DFT results

| crystal | case | theory | remark | result |
|---|---|---|---|---|
| gaseous AlF2(CH3) | - | HSE06-D3(BJ)//r2SCAN+rVV10 | only r2SCAN+rVV10 has a lab check's verdict | E(dimer) − 2E(monomer), per dimer -1.99 eV |
| methylated amorphous SiO2 (a model of SiOCH), with 2.8 Si-CH3 and 1.4 OH per nm² | reaction C-H* + RuO4 → C-(RuO4·H)* at a full inhibitor layer of butyl(dimethylamino)dimethylsilane (bound by SiMe2(nBu)(NMe2) + H* → SiC6H15* + C2H7N; 0.7 per nm²), 1.45 nm² cell | r2SCAN+rVV10 | not checked against measurements; one patch of a glass that a learned potential made; the slab may have a lower form | apparent activation energy relative to the separated reactants 0.87 eV; activation barrier from the adsorbed state 1.39 eV; inhibitor-induced shift in transition-state energy (inhibited minus uninhibited surface, each at its best site) 0.09 eV; reaction energy to the adsorbed products, relative to the separated reactants -0.81 eV |